We ran MACE-MPA-0 (machine-learned potential) on a neutral Sc-on-Zn antisite (Sc_Zn) in ScPdZn₄ (space group F4̄3m) (24-atom host supercell, chemical potentials taken from the elemental phases) and found that its E_form is 1.11 eV.
We ran HSE on a neutral Hg-on-Se antisite (Hg_Se) in Hg₄SSe₂Te (space group I4̄2m) (32-atom host supercell, chemical potentials taken from the elemental phases) (remark: doubtful: it includes the strain energy of another functional's geometry) and found that its E_form is 2.19 eV.
When neutral Li in an interstitial position (Liᵢ) in GaAlS₃ (space group Pnma) (40-atom host supercell, chemical potentials taken from the elemental phases) is calculated with PET-OMat-S+D3(BJ) (machine-learned potential), the E_form is -1.73 eV.
We ran GGA-PBEsol on a neutral Ta-on-Mo antisite (Ta_Mo) in Ta₃Mo (space group Fm3̄m) (32-atom supercell, Ta-rich conditions) and found that its E_form is -0.01 eV.
When a neutral vacant Al site (Va_Al) (site 4 of 5) in La₂AgAl₇ (space group P4mm) (40-atom host supercell, chemical potentials taken from the elemental phases) is calculated with GGA-PBEsol, the E_form is 1.07 eV.
We ran MACE-MPA-0 (machine-learned potential) on neutral Li in an interstitial position (Liᵢ) in trigonal Te (space group P3₁21) (27-atom host supercell, chemical potentials taken from the elemental phases) (remark: doubtful: it relaxed to a cell whose proportions differ from the given one's by over 8%) and found that its E_form is -0.88 eV.
We ran r²SCAN on a neutral vacant Mg site (Va_Mg) in cubic Mg₂Si (48-atom supercell, Si-rich conditions) (remark: doubtful) and found that its E_form is 1.70 eV.
When a neutral vacant Ir site (Va_Ir) in IrB₃ (space group P6̄m2) (72-atom supercell, Ir-rich conditions) is calculated with PET-OMat-S (machine-learned potential), the E_form is 1.25 eV.